unsupported 8-cation-layer (101) slab cleaved from ferroelectric o-Hf$_{0.5}$Zr$_{0.5}$O$_{2}$ (Pca21), both faces modified, each with 2 × (2 F replacing one O) per 37 Å² cell, Hf and Zr occupying alternate planes, polar along c by r2SCAN+rVV10 (remark: not checked against measurements; it may have no barrier to the lower form; only metastable) → layer-resolved ECoN, cation layer 1 from the positive (P+) polar surface 5.9, layer-resolved ECoN, cation layer 2 from the positive (P+) polar surface 7.1, layer-resolved ECoN, cation layer 3 from the positive (P+) polar surface 6.7, layer-resolved ECoN, cation layer 4 from the positive (P+) polar surface 6.4, layer-resolved ECoN, cation layer 5 from the positive (P+) polar surface 6.4, layer-resolved ECoN, cation layer 6 from the positive (P+) polar surface 6.2
free-standing (111) slab of monoclinic (P21/c) HfO$_{2}$ with 5 cation layers, 49 Å² surface cell, 2 O swapped for NH on each of the top and bottom faces by r2SCAN+rVV10 (remark: not checked against measurements) → ECoN in cation layer 1 from the surface (mean of both sides) 5.6, ECoN in cation layer 2 from the surface (mean of both sides) 6.8, ECoN in cation layer 3 from the surface (mean of both sides) 6.7